(10$\bar{1}$4) MgCl$_{2}$, ligand transfer Cl* + HCOOH → HCOO* + HCl, which hands HCOO to a top Mg atom (originally bonded to 5 Cl), 1.56 nm² supercell / transition-state theory on rev-vdW-DF2//r2SCAN+rVV10 (remark: r2SCAN+rVV10 missed its lab check on barriers; a lower path may exist; the products lie above the transition state) / log10 of the gas-surface reaction rate per open site in s⁻¹ at 1 Torr and 150 °C, gas phase as the initial state: 4.1 / log10 of the gas-surface reaction rate per open site in s⁻¹ at 1 Torr and 250 °C, gas phase as the initial state: 3.5 / log10 of the gas-surface reaction rate per open site in s⁻¹ at 1 Torr and 350 °C, gas phase as the initial state: 3.1 / log10 of the rate constant (s⁻¹) from the adsorbed state at 150 °C: 5.1 / log10 of the rate constant (s⁻¹) from the adsorbed state at 250 °C: 6.6 / log10 of the rate constant (s⁻¹) from the adsorbed state at 350 °C: 7.6
a-Si$_{3}$N$_{4}$ with an areal density of 4.3 per nm² for NH$_{2}$ and 4.3 per nm² for NH, trimethoxy(phenyl)silane adsorbed, at a gas pressure of 10 Pa, in a 1.16 nm² simulation cell / transition-state theory on ωB97M-V//r2SCAN+rVV10 (remark: not checked against measurements; one patch of a glass that a learned potential made; the reference surface relaxed to a lower form; the slab has a lower form) / log10(equilibrium coverage) of the molecularly adsorbed species at 250 °C, as a fraction of sites and with reactions neglected: -4.9
the gas-phase dissociative ionization e⁻ + MnI2 → MnI + I⁺ + 2 e⁻ / B2GP-PLYP-D3(BJ)//ωB97X-D3(BJ) (remark: not checked against measurements; includes a large, rough spin-orbit shift) / thermochemical threshold E$_{th}$(0 K): 13.52 eV
ferroelectric t-PbTiO$_{3}$(001) (P4mm) between (001)-oriented platinum plates with no voltage across them, 17 cation planes thick, ending in TiO2, fcc Pt strained to fit the film, abrupt single-domain model, with Sn in place of all the outermost cations at its top interface, polarized toward the top interface / PBEsol on r2SCAN+rVV10 geometries (remark: not checked against measurements; carriers spilled into the film in r2SCAN+rVV10, so barriers and fields reflect a pinned band edge, not the interface) / normal component of the electric field within the film (negative if directed against the polarisation): 3.3 MV/cm
wurtzite Zn$_{0.67}$Mg$_{0.33}$O doped with Li on 4.17% of cation sites and charge-compensated by vacancies on 2.08% of the O sites, single-domain, fully relaxed Zn$_{30}$Mg$_{16}$Li$_{2}$O$_{47}$ supercell, one special quasi-random structure / r2SCAN+rVV10 (remark: not checked against measurements) / e33 piezoelectric coefficient: 1.49 C/m² / e31 piezoelectric coefficient: -0.63 C/m² / e15 piezoelectric coefficient: -0.45 C/m² / e$_{31}$,eff of a substrate-clamped thin film: -1.49 C/m²
single Sb adatom on a free-standing pristine 1T-TiS$_{2}$ monolayer / RPBE on r2SCAN+rVV10 geometries (remark: not checked against measurements; assumes that the spin changes freely) / permeation barrier across the sheet, referenced to the landing site: 2.93 eV
tetragonal (P42/nmc) HfO2 with La on 3.12% of the cation sites, Gd on 3.12% of the cation sites and compensating vacancies on 1.56% of the O sites, stress-free, one quasi-random Hf30LaGdO63 cell / r2SCAN meta-GGA (remark: not checked against measurements; the tetragonal cell is distorted, and is tetragonal only on average) / orientationally averaged ε$_{∞}$: 4.69
Σ3 (112)[1-10] symmetric tilt grain boundary in bcc Mo, mode I loading normal to the GB, 0 K, lateral lattice clamped, bicrystal with 20 sites, narrowest span 2.7 Å, interboundary distance 13 Å, 450 eV cutoff / r2SCAN meta-GGA (remark: not checked against measurements; usually a few % past an instability) / maximum normal stress in a first-principles tensile test: 40.6 GPa
hydroxyl-terminated α-Al$_{2}$O$_{3}$(0001) (15.3 μ-OH/nm²), gain peak (mostly the umbrella of CH3 bonded to Si) in the infrared difference spectrum (after less before, reacting groups only, field normal to the surface, 20 cm-1 line width) of the step O-H* + SiMe2(NMe2)2 → O-SiMe2(NMe2)* + HNMe2, 1.4 nm² surface cell / r2SCAN+rVV10 (remark: not checked against measurements; the product may have lower forms) / increase in infrared intensity per cell (equivalent single line of the same height): 18 km/mol
metal–ferroelectric–metal stack (P4mm BaTiO$_{3}$ (001) film, RuAl (001) electrodes with Ru termination, short-circuited), 17 cation planes thick, ending in TiO2, CsCl-type RuAl strained to fit the film, abrupt single-domain model, at the interface that the polarization points away from / r2SCAN+rVV10 (remark: not checked against measurements; the electrode is strained by up to 5.9%) / interfacial separation (outermost film cations to first electrode plane): 2.10 angstrom / out-of-plane buckling of the electrode's atomic layer adjacent to the film: 0.00 angstrom / QTAIM charge per unit area on the closer half of the electrode: 1.38 e/nm² / average Bader charge per O atom in the film's outermost O layer: -1.18 e / greatest out-of-plane protrusion of the film's O atoms past its interfacial cation layer: 0.05 angstrom
the gas-phase dissociative electron attachment e⁻ + CHFI → CFI⁻ + H / PBE0-D3(BJ)//ωB97X-D3(BJ) (remark: not checked against measurements) / thermochemical threshold E$_{th}$(0 K): 1.78 eV
second intermediate in the aqueous cleavage of the Si-N bond of SiH-NH at a corner of the cage Si4(NH)6, whose other corners bear H (a cluster model of silicon nitride) by acid hydrolysis with H3O⁺, 3 further explicit waters, etchant at 1 mol/L, associative path; at this point: adduct / ωB97M-V/SMD//B3LYP-D4 (remark: a structure keeps a stray imaginary mode) / WBI of the Si–N bond to the leaving group: 0.37 / intrinsic atomic orbital (IAO) charge on the Si center: 1.48 e / charge of the departing N atom in the intrinsic atomic orbital basis: -0.96 e / Wiberg bond index (WBI) for the new Si-O bond: 0.46
gaseous Ti(NH2)2(NMe2)2⁻, doublet, anion of: diamidobis(dimethylamido)titanium / ωB97X-D3(BJ) / length of the shortest bond between central Ti and ligand N: 1.996 angstrom / max. central atom-ligand distance d(Ti-N): 2.004 angstrom / smallest nitrogen–titanium–nitrogen angle: 105 deg / maximum N-Ti-N angle: 115 deg
wurtzite-structure Al$_{0.75}$Sc$_{0.25}$N with 16.7% of its cation sites occupied by Y, film orientation (0001), 0% biaxial strain, single quasi-random Al$_{28}$Sc$_{12}$Y$_{8}$N$_{48}$ supercell, lowest unconstrained path located for switching 48 formula units / r2SCAN+rVV10 (remark: not checked against measurements) / energy barrier to polarisation reversal, ΔE$_{b}$: 49.7 meV per formula unit
the reaction MoOCl4* → MoOCl3* + Cl* on Si-terminated tetragonal MoSi2(112) / RPBE//rev-vdW-DF2 (remark: this method puts whole depositions too far uphill; the surface itself rearranges) / reaction energy for separately adsorbed reactants and products: -1.09 eV
cubic Y2O3 (space group Ia-3), Sr on Y's site, on the 8a site with 6 O neighbours at a mean 2.28 Å / HSE06 hybrid DFT / minimum Sr–O interatomic distance in charge state +1: 2.35 angstrom / off-centre displacement of the Sr atom at charge +1: 0.43 angstrom / minimum Sr–O interatomic distance in charge state 0: 2.41 angstrom / off-centre displacement of the Sr atom at charge 0: 0.06 angstrom